ωB97M-V//ωB97X-D3(BJ) predicts that the gas-phase dissociation ZrHF2⁺ → ZrF2 + H⁺ (remark: not checked against measurements; a ground state's spin is unsure) has an energy of dissociation at 0 K of 9.03 eV.
ωB97M-V//ωB97X-D3(BJ) predicts that the gas-phase dissociation SiMe2F⁺ → SiMeF + CH3⁺ (remark: not checked against measurements) has an energy of dissociation at 0 K of 5.35 eV.
ωB97M-V//ωB97X-D3(BJ) gives the gas-phase dissociation Me-amd⁺ (rearranged) → CH3NC(CH3)N⁺ (rearranged) + CH3 (parent molecule: the neutral radical of the N,N'-dimethylacetamidinato ligand) (remark: not checked against measurements) an energy of dissociation at 0 K of 1.63 eV.
ωB97M-V//ωB97X-D3(BJ) gives the loss of neutral NH₂ from gas-phase Ti(NH₂)⁻ to give Ti⁻ (remark: not checked against measurements) an energy of dissociation at 0 K of 3.94 eV.
ωB97M-V//ωB97X-D3(BJ) gives the gas-phase dissociation Hf(OMe)2⁻ → Hf(OMe) + OCH3⁻ (remark: not checked against measurements) an energy of dissociation at 0 K of 3.76 eV.
ωB97M-V//ωB97X-D3(BJ) gives the gas-phase dissociation Ga(NMe2)⁺ → Ga + NMe2⁺ (remark: not checked against measurements; a ground state's spin is unsure; the ion is taken intact, though it has a lower isomer) an energy of dissociation at 0 K of 4.52 eV.
ωB97M-V//ωB97X-D3(BJ) predicts that the gas-phase dissociation MoO2(acac)2⁺ → MoO(acac)2 + O⁺ (acac: acetylacetonato) (remark: not checked against measurements; far from the other functionals) has an energy of dissociation at 0 K of 10.67 eV.
ωB97M-V//ωB97X-D3(BJ) gives the gas-phase dissociation RuCp(CO)⁺ → Ru(CO)⁺ + Cp (remark: not checked against measurements; unsure, as CCSD(T) disagrees) an energy of dissociation at 0 K of 4.57 eV.